First-principles data

| formula | case | functional | remark | result |
|---|---|---|---|---|
| step CH₃OH* + O* → CH₃O* + OH* on Mo(110) with a preadsorbed O coverage of 10.7 nm⁻² | 1.12 nm² of surface per periodic cell | harmonic transition-state theory on r2SCAN+rVV10//rev-vdW-DF2 | the same calculation in rev-vdW-DF2 missed its lab check on clean surfaces' barriers; the layer rearranges into a lower form than its reference; the layer has a lower arrangement that the search missed; the layer rearranges into a higher form than its reference, and a lower one may exist | 300 °C reverse rate constant per site at unit coverages, log10(k/s⁻¹) 0.7 |
| bond scission of adsorbed AlH(CH₃)₂Cl that gives AlH(CH₃)Cl* and CH₃* on the Al-terminated (100) surface of NiAl | - | harmonic transition-state theory on r2SCAN+rVV10//rev-vdW-DF2 | the same calculation in rev-vdW-DF2 missed its lab check on barriers; the path may not begin at the reactant's pose; no saddle, as the path falls straight to the products | 300 °C reverse rate constant per site at unit coverages, log10(k/s⁻¹) 6.9 |
| reaction Ru(tmm)(CO)3* + O* → Ru(CO)3* + CH2C(CH2)CH2O* on Ru(10-11) | tmm: trimethylenemethane | harmonic transition-state theory on r2SCAN+rVV10//rev-vdW-DF2 | the same calculation in rev-vdW-DF2 missed its lab check on barriers; a ligand is bound by another atom than usual; only an estimate, as no saddle converged | 300 °C reverse rate constant per site at unit coverages, log10(k/s⁻¹) 1.8 |
| bond scission of adsorbed Mo(CO)₆ that gives Mo(CO)₅* and CO* on the Si-terminated (110) surface of Mo₅Si₃ | - | harmonic transition-state theory on optB88-vdW//rev-vdW-DF2 | the same calculation in rev-vdW-DF2 missed its lab check on barriers; a ligand is bound by another atom than usual | 300 °C reverse rate constant per site at unit coverages, log10(k/s⁻¹) -10.2 |
| reaction SiH3Cl* → SiH3* + Cl* on Si-terminated PtSi(011) (axes b < a < c) precovered with 3.8 CH2CHCH2 per nm² | 1.58 nm² of surface per periodic cell | harmonic transition-state theory on RPBE//rev-vdW-DF2 | the barrier may be too high, as the path starts above the reactants' lowest state | 300 °C reverse rate constant per site at unit coverages, log10(k/s⁻¹) -7.0; log10(reaction probability per collision from the gas) at 300 °C, site blocking by the layer ignored -18.9 |
| the reaction Rh(cod)(Cp)* → Rh(cyclo[CCHCHCHCH])(cod)* + H* on Rh(100) | cod: 1,5-cyclooctadiene | harmonic transition-state theory on r2SCAN+rVV10//rev-vdW-DF2 | the same calculation in rev-vdW-DF2 missed its lab check on barriers; an adsorbate's ring lies on the surface, and has nearly left its metal | 300 °C reverse rate constant per site at unit coverages, log10(k/s⁻¹) -15.9 |
| reaction Ru(chd)(CO)3* → Ru(cyclo[CH2CHCHCHCHCH])(CO)3* + H* on Ru/Si-terminated CsCl-type RuSi(110) | chd: 1,3-cyclohexadiene | harmonic transition-state theory on RPBE//rev-vdW-DF2 | an adsorbate's ring lies on the surface, and has nearly left its metal; the barrier may be too low, as DFT didn't follow the whole path; the barrier may be far too high, as the path may not begin at the reactant's lowest pose | 300 °C reverse rate constant per site at unit coverages, log10(k/s⁻¹) 9.3 |
| the reaction Cu(dmap)2* + H* → Cu(dmap)* + Hdmap* on Al/Cu-terminated θ-CuAl2(101) | Hdmap: 1-dimethylamino-2-propanol, dmap: 1-dimethylamino-2-propoxide | harmonic transition-state theory on r2SCAN+rVV10//rev-vdW-DF2 | the same calculation in rev-vdW-DF2 missed its lab check on barriers; the barrier may be far too high, as the path may not begin at the reactant's lowest pose; only an estimate, as no saddle converged | 300 °C reverse rate constant per site at unit coverages, log10(k/s⁻¹) 3.1 |
| surface step Al(N(CH₃)₂)(EtCp)* → Al(N(CH₃)₂)* + EtCp* on the Al/Ru-terminated RuAl(110) surface | - | harmonic transition-state theory on optB88-vdW//rev-vdW-DF2 | the same calculation in rev-vdW-DF2 missed its lab check on barriers; the barrier may be far too high, as the top wasn't joined to the reactant; no saddle, as the path falls straight to the products | 300 °C reverse rate constant per site at unit coverages, log10(k/s⁻¹) 8.6 |
| SiFCH₃* → CH₃* + SiF* on the Si/Ti-terminated C54-TiSi₂(131) surface, indexed with a < b < c | - | harmonic transition-state theory on optB88-vdW//rev-vdW-DF2 | the same calculation in rev-vdW-DF2 missed its lab check on barriers; a reactant or product has no intact minimum | 300 °C reverse rate constant per site at unit coverages, log10(k/s⁻¹) 8.9 |
| elementary step SiI₂OH* → SiIOH* + I* on Si-terminated MoSi₂(101̄1) (hexagonal phase) | - | harmonic transition-state theory on RPBE//rev-vdW-DF2 | the surface itself rearranges; the barrier may be too low, as DFT didn't follow the whole path | 300 °C reverse rate constant per site at unit coverages, log10(k/s⁻¹) 7.5 |
| reaction Ir(C2H4)2(Cp)* → Ir(C2H4)2* + (Cp)* on Ir(211) | - | harmonic transition-state theory on r2SCAN+rVV10//rev-vdW-DF2 | the same calculation in rev-vdW-DF2 missed its lab check on barriers; the saddle has no imaginary mode on a rigid slab; it probably has a faster way to split | 300 °C reverse rate constant per site at unit coverages, log10(k/s⁻¹) 5.4 |
| the reaction Si3H8* → SiH3SiH2SiH2* + H* on Si-terminated Mo3Si(110) precovered with 3.0 CO per nm² | 1.35 nm² cell | harmonic transition-state theory on RPBE//rev-vdW-DF2 | - | 300 °C reverse rate constant per site at unit coverages, log10(k/s⁻¹) 11.8; log10(reaction probability per collision from the gas) at 300 °C, site blocking by the layer ignored -0.3 |
| the reaction H2* → 2 H* on Al/Co-terminated CoAl(110) precovered with 14.3 Al per nm² | 0.91 nm² cell | harmonic transition-state theory on RPBE//rev-vdW-DF2 | - | 300 °C reverse rate constant per site at unit coverages, log10(k/s⁻¹) -1.7; base-10 logarithm of the reactive sticking coefficient at 300 °C -7.7 |
| AlI₄* → AlI₃* + I* on the Al-terminated Al₃Ti(110) surface | - | harmonic transition-state theory on RPBE//rev-vdW-DF2 | - | 300 °C reverse rate constant per site at unit coverages, log10(k/s⁻¹) -0.4 |
| the reaction SiBrI* → SiBr* + I* on Sc/Si-terminated ScSi(010) (axes c < a < b) | - | harmonic transition-state theory on rev-vdW-DF2 | this method missed its lab check on barriers; an adsorbate has partly split; no saddle was found on the path; further bonds break past the saddle | 300 °C reverse rate constant per site at unit coverages, log10(k/s⁻¹) -2.4 |
| dissociation of adsorbed Si₃H₈ into adsorbed SiH₃SiHSiH₃ and H on the I-covered, Si-terminated NbSi₂(101̄2) surface (5.2 I nm⁻²) | 1.53 nm² of surface per periodic cell | harmonic transition-state theory on RPBE//rev-vdW-DF2 | the surface itself rearranges; the layer rearranges into a higher form than its reference, and a lower one may exist | 300 °C reverse rate constant per site at unit coverages, log10(k/s⁻¹) 5.6 |
| decomposition of SiCl₃I* into SiCl₂I* and Cl* over Ni/Si-terminated NiSi(010) (lattice constants ordered b < a < c) | - | harmonic transition-state theory on RPBE//rev-vdW-DF2 | only an estimate, as no saddle converged | 300 °C reverse rate constant per site at unit coverages, log10(k/s⁻¹) 0.9; base-10 logarithm of the reactive sticking coefficient at 300 °C -9.7 |
| the reaction NH2* + O* → NH* + OH* on Si/Ti-terminated Ti5Si3(0001) | - | harmonic transition-state theory on r2SCAN+rVV10//rev-vdW-DF2 | the same calculation in rev-vdW-DF2 missed its lab check on barriers; run without spin, with rev-vdW-DF2's change with spin added; the program warned about an electronic state; a much lower path may exist | 300 °C reverse rate constant per site at unit coverages, log10(k/s⁻¹) -5.4 |
| the reaction AlCpI2* → AlI2* + (Cp)* on Al/Cu-terminated η2-CuAl(001) (axes b < c < a) | - | harmonic transition-state theory on RPBE//rev-vdW-DF2 | - | 300 °C reverse rate constant per site at unit coverages, log10(k/s⁻¹) 2.6; base-10 logarithm of the reactive sticking coefficient at 300 °C -6.0 |
| reaction Pt(CH3)3(Cp)* + O* → Pt(cyclo[CCHCHCHCH])(CH3)3* + OH* on Pt(111) | - | harmonic transition-state theory on RPBE//rev-vdW-DF2 | an adsorbate's ring lies on the surface, and has nearly left its metal; a pose with a barely broken bond is lower | 300 °C reverse rate constant per site at unit coverages, log10(k/s⁻¹) 2.5 |
| the reaction Si3H8* → SiH3SiH2* + SiH3* on Ni-terminated δ-Ni2Si(100) (axes b < a < c) precovered with 5.7 Cl per nm² | 1.05 nm² cell | harmonic transition-state theory on optB88-vdW//rev-vdW-DF2 | the same calculation in rev-vdW-DF2 missed its lab check on clean surfaces' barriers; the layer rearranges into a higher form than its reference, and a lower one may exist; an adsorbate has partly split; only an estimate, as no saddle converged | 300 °C reverse rate constant per site at unit coverages, log10(k/s⁻¹) -5.4 |
| reaction Si3H8* → SiH3SiH2* + SiH3* on Si-terminated IrSi(011) (axes b < a < c) precovered with 2.5 CH2CHCH2 per nm² | 1.57 nm² of surface per periodic cell | harmonic transition-state theory on rev-vdW-DF2 | this method missed its lab check on clean surfaces' barriers; the layer rearranges into a higher form than its reference, and a lower one may exist; the path may rise further; only an estimate, as no saddle converged; further bonds break past the saddle | 300 °C reverse rate constant per site at unit coverages, log10(k/s⁻¹) -18.4; log10(reaction probability per collision from the gas) at 300 °C, site blocking by the layer ignored -8.1 |
| the reaction SiCl3OH* → SiCl3* + OH* on Si-terminated tetragonal WSi2(112) precovered with 12.9 O per nm² | 1.24 nm² cell | harmonic transition-state theory on rev-vdW-DF2 | this method missed its lab check on clean surfaces' barriers; the surface itself rearranges; the layer rearranges into a higher form than its reference, and a lower one may exist; may include a further rebuilding of the surface; only an estimate, as no saddle converged | 300 °C reverse rate constant per site at unit coverages, log10(k/s⁻¹) -3.6 |
| Zn(C₂H₅)₂* + WOF₄* → Zn(C₂H₅)₂F* + WOF₃* on W(110) | - | harmonic transition-state theory on RPBE//rev-vdW-DF2 | an adsorbate has partly split; only an estimate, as no saddle converged; further bonds break past the saddle | 300 °C reverse rate constant per site at unit coverages, log10(k/s⁻¹) -14.3 |
| SiH₄* → SiH₃* + H* over Si-terminated NiSi₂(111) in the presence of 1.7 PF₃ per nm² | 1.15 nm² of surface per periodic cell | harmonic transition-state theory on RPBE//rev-vdW-DF2 | an adsorbed state may be short-lived | 300 °C reverse rate constant per site at unit coverages, log10(k/s⁻¹) -0.6 |
| reaction Al(CH3CH(CH2)CH3)3* → Al(CH3CH(CH2)CH3)2* + CH3CH(CH2)CH3* on Al-terminated D023-ZrAl3(110) | - | harmonic transition-state theory on r2SCAN+rVV10//rev-vdW-DF2 | the same calculation in rev-vdW-DF2 missed its lab check on barriers; no saddle, as the path falls straight to the products; a reactant or product has no intact minimum | 300 °C reverse rate constant per site at unit coverages, log10(k/s⁻¹) 10.0 |
| Ni(CH₂CHCH₂)* + H* → Ni* + CH₃CHCH₂* on the aluminum-terminated (101̄1) surface of Ni₂Al₃ | - | harmonic transition-state theory on rev-vdW-DF2 | this method missed its lab check on barriers; the surface itself rearranges; the saddle is only one stage's, and another may be higher; a lower minimum than the products' lies just after the saddle; DFT didn't follow the whole path | 300 °C reverse rate constant per site at unit coverages, log10(k/s⁻¹) 2.7 |
| reaction Mo((CH3)3CN)2(N(CH3)2)2(NH3)* → Mo((CH3)3CN)2(N(CH3)2)2(NH2)* + H* on Mo/N-terminated β-Mo2N(001) | - | harmonic transition-state theory on optB88-vdW//rev-vdW-DF2 | the same calculation in rev-vdW-DF2 missed its lab check on barriers; a much lower path may exist | 300 °C reverse rate constant per site at unit coverages, log10(k/s⁻¹) -7.7 |